Simulation summary

AP-stacked bilayer ZrSe2 along the sliding path from AbC AcB to AbC BaC, registry given bottom first, anions in caps by r2SCAN+rVV10 → lattice constant set equal to that of the freestanding monolayer 3.791 Å